Simulation summary

We ran PBEsol at r²SCAN's lattice on a defect pair of a substitutional Te atom and a substitutional S atom (Te_Si–S_Si) in diamond cubic elemental silicon (charge +2, C3v symmetry) and found that its mean S–Si distance over 3 neighbors of the defect S atom in a 64-site cell with one k-point is 2.292 Å.